First-principles data

PBE run on In2GaAlO6 (R-3), (11-20) surface plane, 5.3 Å film finished: E_vac − E_CBM = 4.86 eV
PBE+D3(BJ) run on Al4C2Si, slab cut parallel to the (11-20) plane, about 7 Å thick (on the ordered crystal's own axes), with Sn for the outermost Si finished: E_vac − E_CBM = 4.06 eV
PBEsol run on FeSO4F (C2/c) (remark: not the ground state) finished: bulk elastic modulus = 53 GPa
PBE run on Li2TaNbO6 (R3), zirconium substitutional on niobium (ZrNb), 1 in 4 finished: total spin magnetic moment of the cell = 0.980 μB, largest local spin magnetic moment μ_spin = 0.086 μB